First-principles data

orthorhombic Y2Cu5Bi in #44 by r2SCAN => volumetric mass density 7.78 g/cm3, energy relative to the most stable decomposition products 213 meV atom⁻¹, cohesive energy of the solid 3.96 eV/atom, Fermi-level density of states 0.54 per eV per atom
La3Cu2GaO9 in P-3c1 by r²SCAN+U => volumetric mass density 7.19 g/cm3, energy relative to the most stable decomposition products 27 meV atom⁻¹